{"formula": "Au₃LiTe₂", "sg": "R3̄m, No. 166", "xc": "r²SCAN+rVV10", "ρ_calc [g/cc]": 8.42, "formation energy ΔE_cp relative to the most competing phases [meV per atom]": 185, "cohesive energy E_c [eV per atom]": 3.16}
{"formula": "AlAgMg", "sg": "Amm2, No. 38", "xc": "DFT (r2SCAN)", "ρ_calc [g/cc]": 4.85, "formation energy ΔE_cp relative to the most competing phases [meV per atom]": 18, "cohesive energy E_c [eV per atom]": 2.85, "DOS at E_F [per eV per atom]": 0.26}
{"formula": "La₃N₂", "sg": "Immm, No. 71", "xc": "DFT (r2SCAN)", "ρ_calc [g/cc]": 6.51, "formation energy ΔE_cp relative to the most competing phases [meV per atom]": 48, "DOS at E_F [per eV per atom]": 0.61}
{"formula": "beta-PbO", "sg": "Pbcm, No. 57", "observed": "density 9.4 g/cm³ (massicot)", "xc": "DFT-PBEsol", "ρ_calc [g/cc]": 9.56}
{"formula": "RbIBrCl", "sg": "Pnma, No. 62", "xc": "r²SCAN+rVV10", "ρ_calc [g/cc]": 4.00, "formation energy ΔE_cp relative to the most competing phases [meV per atom]": -9, "cohesive energy E_c [eV per atom]": 2.48}
{"formula": "K₂SbTe₃", "sg": "P4/nmm, No. 129", "xc": "r²SCAN+rVV10", "ρ_calc [g/cc]": 4.35, "formation energy ΔE_cp relative to the most competing phases [meV per atom]": 193, "cohesive energy E_c [eV per atom]": 2.59, "DOS at E_F [per eV per atom]": 0.39}
{"formula": "MoSe₂O₇", "sg": "P1, No. 1", "xc": "r²SCAN+rVV10", "ρ_calc [g/cc]": 4.31, "cohesive energy E_c [eV per atom]": 4.38}
{"formula": "RbBi3O4Cl2", "sg": "P4/mmm", "xc": "r²SCAN+rVV10", "ρ_calc [g/cc]": 7.17, "formation energy ΔE_cp relative to the most competing phases [meV per atom]": 0, "cohesive energy E_c [eV per atom]": 3.84}
{"formula": "Ir₃RuB", "sg": "P3m1, No. 156", "xc": "DFT (r2SCAN)", "ρ_calc [g/cc]": 18.16, "cohesive energy E_c [eV per atom]": 6.87, "DOS at E_F [per eV per atom]": 0.651}
{"formula": "YSeBr", "sg": "Pmmn, No. 59", "xc": "r²SCAN+D4", "ρ_calc [g/cc]": 4.40, "formation energy ΔE_cp relative to the most competing phases [meV per atom]": -8}
{"formula": "ScPtAl", "sg": "Pnma", "xc": "DFT-PBE", "ρ_calc [g/cc]": 8.33, "formation energy ΔE_cp relative to the most competing phases [meV per atom]": -91, "cohesive energy E_c [eV per atom]": 5.51, "DOS at E_F [per eV per atom]": 0.50}
{"formula": "Pb₃Sb₂Te₆", "sg": "R3̄m, No. 166", "xc": "r²SCAN+rVV10", "ρ_calc [g/cc]": 7.35, "formation energy ΔE_cp relative to the most competing phases [meV per atom]": 11, "cohesive energy E_c [eV per atom]": 3.03}